{"compound": "BaInSiH", "space_group": "P3m1", "method": "PET-OMAD-S (machine-learned potential)", "G_VRH [GPa]": 32.38, "Young's modulus (Voigt–Reuss–Hill average) [GPa]": 78.65, "C11 [GPa]": 110.9, "C12 [GPa]": 34.10, "C13 [GPa]": 25.45, "C33 [GPa]": 52.32}
{"compound": "LiKMoO4", "space_group": "I-4", "method": "SevenNet-0 (machine-learned potential)", "G_VRH [GPa]": 6.95, "Young's modulus (Voigt–Reuss–Hill average) [GPa]": 18.99, "C11 [GPa]": 34.99, "C12 [GPa]": 17.78, "C13 [GPa]": 19.86, "C33 [GPa]": 29.11}
{"compound": "CaAgGe", "space_group": "P63/mmc", "method": "DFT (PBEsol)", "G_VRH [GPa]": 35.48, "Young's modulus (Voigt–Reuss–Hill average) [GPa]": 88.12, "C11 [GPa]": 148.6, "C12 [GPa]": 46.79, "C13 [GPa]": 39.58, "C33 [GPa]": 48.62}
{"compound": "MgZn2S2Se", "space_group": "I-4m2", "method": "PET-MAD-S 1.6 (machine-learned potential)", "G_VRH [GPa]": 27.98, "Young's modulus (Voigt–Reuss–Hill average) [GPa]": 73.39, "C11 [GPa]": 111.3, "C12 [GPa]": 29.73, "C13 [GPa]": 53.43, "C33 [GPa]": 88.22}
{"compound": "ZnHg5Se4Te2", "space_group": "P3m1", "method": "DFT (PBEsol)", "G_VRH [GPa]": 14.08, "Young's modulus (Voigt–Reuss–Hill average) [GPa]": 38.46, "C11 [GPa]": 64.98, "C12 [GPa]": 40.57, "C13 [GPa]": 34.25, "C33 [GPa]": 84.41}
{"compound": "Ti4NiAg", "space_group": "Cmmm", "method": "EAM (force field)", "remark": "doubtful: it relaxed to a cell whose proportions differ from the given one's by over 8%", "G_VRH [GPa]": 35.02, "Young's modulus (Voigt–Reuss–Hill average) [GPa]": 94.70, "Hill-averaged Poisson ratio": 0.352, "longitudinal sound speed in the polycrystalline material [km/s]": 5.101, "polycrystalline transverse sound velocity [km/s]": 2.436, "Debye temperature from elastic constants [K]": 318.5}
{"compound": "Rb2I2BrCl", "space_group": "Cm", "system": "(1,1) superlattice", "method": "MACE-MPA-0 (machine-learned potential)", "G_VRH [GPa]": 3.24, "Young's modulus (Voigt–Reuss–Hill average) [GPa]": 8.45, "highest Γ-point phonon frequency of the simulation cell [cm^-1]": 195.0, "Hill-averaged Poisson ratio": 0.303, "longitudinal sound speed in the polycrystalline material [km/s]": 1.904, "polycrystalline transverse sound velocity [km/s]": 1.013}
{"compound": "Y2RuZn2", "space_group": "I4/mmm", "method": "PET-OMat-S (machine-learned potential)", "G_VRH [GPa]": 29.30, "Young's modulus (Voigt–Reuss–Hill average) [GPa]": 77.28, "C11 [GPa]": 127.8, "C12 [GPa]": 41.75, "C13 [GPa]": 58.10, "C33 [GPa]": 79.00}
{"compound": "In3B2P2Sb3", "space_group": "R3m", "method": "PET-OMAD-S (machine-learned potential)", "G_VRH [GPa]": 14.77, "Young's modulus (Voigt–Reuss–Hill average) [GPa]": 40.64, "C11 [GPa]": 58.51, "C12 [GPa]": 39.18, "C13 [GPa]": 60.56, "C33 [GPa]": 127.5}
{"compound": "RbKLi2Te2", "space_group": "P4mm", "method": "DFT (PBEsol)", "G_VRH [GPa]": 11.70, "Young's modulus (Voigt–Reuss–Hill average) [GPa]": 29.46, "C11 [GPa]": 40.45, "C12 [GPa]": 8.64, "C13 [GPa]": 13.91}
{"compound": "AlIn2N3", "space_group": "Imm2", "method": "r2SCAN meta-GGA", "G_VRH [GPa]": 75.28, "Young's modulus (Voigt–Reuss–Hill average) [GPa]": 195.3, "Hill-averaged Poisson ratio": 0.297, "empirically predicted hardness H_V [GPa]": 11.37, "longitudinal sound speed in the polycrystalline material [km/s]": 6.571}
{"compound": "LuAgO", "space_group": "P4/nmm", "method": "SevenNet-l3i5 (machine-learned potential)", "G_VRH [GPa]": 16.92, "Young's modulus (Voigt–Reuss–Hill average) [GPa]": 47.55, "C11 [GPa]": 101.3, "C12 [GPa]": 91.06, "C13 [GPa]": 66.74, "C33 [GPa]": 105.2}
{"compound": "Ge2Sn2TeSSe2", "space_group": "Cm", "method": "DFT (PBEsol)", "G_VRH [GPa]": 14.47, "Young's modulus (Voigt–Reuss–Hill average) [GPa]": 37.11, "highest Γ-point phonon frequency of the simulation cell [cm^-1]": 215.4, "excess enthalpy over a mechanical mixture of Cm GeSnSSe and Cm GeSnTeSe [meV atom⁻¹]": 11.89, "Hill-averaged Poisson ratio": 0.283, "longitudinal sound speed in the polycrystalline material [km/s]": 2.841}
{"compound": "CuSiBiS", "space_group": "R3m", "method": "PET-OMAD-S (machine-learned potential)", "G_VRH [GPa]": 22.37, "Young's modulus (Voigt–Reuss–Hill average) [GPa]": 59.17, "C11 [GPa]": 102.6, "C12 [GPa]": 41.68, "C13 [GPa]": 27.54, "C33 [GPa]": 102.8}
{"compound": "Na5AuO2Te", "space_group": "P4/mmm", "method": "PET-OMAD-S (machine-learned potential)", "G_VRH [GPa]": 13.70, "Young's modulus (Voigt–Reuss–Hill average) [GPa]": 36.10, "C11 [GPa]": 58.18, "C12 [GPa]": 12.77, "C13 [GPa]": 21.68, "C33 [GPa]": 71.65}
{"compound": "Rb4SSe", "space_group": "P4/mmm", "method": "PET-MAD-S 1.6+D3(BJ) (machine-learned potential)", "G_VRH [GPa]": 7.17, "Young's modulus (Voigt–Reuss–Hill average) [GPa]": 18.90, "C11 [GPa]": 26.81, "C12 [GPa]": 13.81, "C13 [GPa]": 11.13, "C33 [GPa]": 29.78}
{"compound": "BaSrPdAg", "space_group": "Amm2", "method": "SevenNet-l3i5 (machine-learned potential)", "G_VRH [GPa]": 11.35, "Young's modulus (Voigt–Reuss–Hill average) [GPa]": 30.34, "Hill-averaged Poisson ratio": 0.337, "longitudinal sound speed in the polycrystalline material [km/s]": 2.849, "polycrystalline transverse sound velocity [km/s]": 1.413, "Debye temperature from elastic constants [K]": 148.6}
{"compound": "Sn5PbSi4Ge2", "space_group": "P1", "method": "MACE-MPA-0 (machine-learned potential)", "G_VRH [GPa]": 19.66, "Young's modulus (Voigt–Reuss–Hill average) [GPa]": 52.40, "highest Γ-point phonon frequency of the simulation cell [cm^-1]": 295.8, "excess enthalpy over a mechanical mixture of Imm2 Sn3Si2Ge and Imm2 Pb3Si2Ge [meV atom⁻¹]": 7.565, "Hill-averaged Poisson ratio": 0.333, "longitudinal sound speed in the polycrystalline material [km/s]": 3.880}
{"compound": "SrMgPdSi2", "space_group": "I-4m2", "method": "PET-OMat-S (machine-learned potential)", "G_VRH [GPa]": 45.34, "Young's modulus (Voigt–Reuss–Hill average) [GPa]": 112.2, "C11 [GPa]": 113.5, "C12 [GPa]": 40.31, "C13 [GPa]": 49.57, "C33 [GPa]": 139.0}
{"compound": "rock-salt calcium telluride", "space_group": "Fm-3m", "method": "PET-OMAD-S (machine-learned potential)", "G_VRH [GPa]": 25.65, "Young's modulus (Voigt–Reuss–Hill average) [GPa]": 63.93, "C11 [GPa]": 95.42, "C12 [GPa]": 15.30, "C44 [GPa]": 18.88, "Hill-averaged Poisson ratio": 0.246}
{"compound": "InGaAlBAs2N2", "space_group": "P1", "method": "PET-MAD-S 1.6 (machine-learned potential)", "G_VRH [GPa]": 42.58, "Young's modulus (Voigt–Reuss–Hill average) [GPa]": 107.0, "highest Γ-point phonon frequency of the simulation cell [cm^-1]": 1199, "Hill-averaged Poisson ratio": 0.257, "longitudinal sound speed in the polycrystalline material [km/s]": 4.933, "polycrystalline transverse sound velocity [km/s]": 2.822}
{"compound": "Mg2CdBN3", "space_group": "P63/mmc", "method": "DFT (PBEsol)", "G_VRH [GPa]": 26.10, "Young's modulus (Voigt–Reuss–Hill average) [GPa]": 72.29, "C11 [GPa]": 145.9, "C12 [GPa]": 110.6, "C13 [GPa]": 49.55, "C33 [GPa]": 229.4}
{"compound": "Y2AuO2", "space_group": "I4/mmm", "method": "MACE-MPA-0 (machine-learned potential)", "G_VRH [GPa]": 19.72, "Young's modulus (Voigt–Reuss–Hill average) [GPa]": 54.48, "C11 [GPa]": 135.6, "C12 [GPa]": 63.55, "C13 [GPa]": 46.42, "C33 [GPa]": 111.1}
{"compound": "MgZn2WP4", "space_group": "I-42m", "method": "DFT (PBEsol)", "G_VRH [GPa]": 19.14, "Young's modulus (Voigt–Reuss–Hill average) [GPa]": 52.82, "C11 [GPa]": 97.96, "C12 [GPa]": 61.46, "C13 [GPa]": 62.10, "C33 [GPa]": 94.19}